{"compound": "cubic Laves phase Co2Yb", "system": "biaxially strained by +3% in the (001) plane", "method": "r²SCAN", "N(E) within ~0.2 eV of E_F [states/eV per atom]": 1.540, "spin polarization around the Fermi energy [%]": -81.56, "largest atomic spin magnetic moment [μB]": 1.729, "elastic strain energy [meV per atom]": -1.995, "mean in-plane stress (negative in compression) [GPa]": 1.011}
{"compound": "ZnMoO4", "space_group": "P2/c", "method": "TASK", "theoretical smallest direct gap [eV]": 3.110, "lab value": "band gap = 3.22 eV (wolframite)"}
{"compound": "Al2GaAsSb2", "space_group": "P3m1", "method": "B3LYP", "theoretical bandgap [eV]": 0.75}
{"compound": "CdCu2GeS2Te2", "space_group": "Fmm2", "method": "r²SCAN", "remark": "without LO-TO splitting", "highest Γ-point phonon frequency [cm^-1]": 312}